Calculated properties

one Mo atom replacing one Si atom 2.7 Å under the Si-terminated (011) face of IrSi, axes b < a < c / rev-vdW-DF2 (remark: a whole plane shifted sideways, so it may depend on the slab's size) / height of Mo above the clean surface's top atoms -2.42 Å / displacement of Mo from the lattice site 0.26 Å / distance from Mo to the nearest Ir 2.40 Å / distance from Mo to the nearest Si 2.88 Å / Bader charge of Mo 1.11 e / largest displacement of a host atom 0.47 Å
reaction Ni(CH3N(CH3)CH2C(CH3)O)(dmap)* → Ni(dmap)* + CH3N(CH3)CH2C(CH3)O* on Al/Ni-terminated NiAl(110), dmap: 1-dimethylamino-2-propoxide / harmonic transition-state theory on optB88-vdW//rev-vdW-DF2 (remark: the same calculation in rev-vdW-DF2 missed its lab check on barriers; close to its periodic image, so may depend on the cell's size; no saddle was found on the path) / log10 of the forward rate constant in s⁻¹ (200 °C) 10.5 / log10 of the forward rate constant in s⁻¹ (300 °C) 11.1 / log10 of the forward rate constant in s⁻¹ (400 °C) 11.6 / log10 of the backward rate constant in s⁻¹ (300 °C, per site at unit coverages) 8.6